Simulation summary

Task: estimate the PW6B95-D3(BJ)//ωB97X-D3(BJ) result for the homogeneous gas-phase protolytic reaction between HfF4 and HCOOH producing Hf(HCOO)F3 and HF (remark: the same calculation in ωB97M-V missed its lab check on activation energies; the saddle lies below the separated products).
Answer: 298 K activation enthalpy for the singlet channel measured from the separated-reactant asymptote -13.2 kJ/mol

Task: estimate the RPBE ΔSCF on r²SCAN+rVV10 geometries result for a surface Mo atom (bonded to O and 10 Mo, and to O of the adsorbate; 1.1 Å below the adsorbate-free surface's top heavy atom; one of 2 alike) beside intact adsorbed Hf(OMe)4 on O-covered Mo(110) (0.50 ML, threefold sites, 2×1) (θ = 0.89 nm⁻²) (remark: its lab check passed, but had no case like this).
Answer: Mo 3d5/2 core-level binding energy relative to E_F (calibrated against one experimental peak) 228.11 eV and Mo 3d5/2 BE shift from the substrate signal 0.22 eV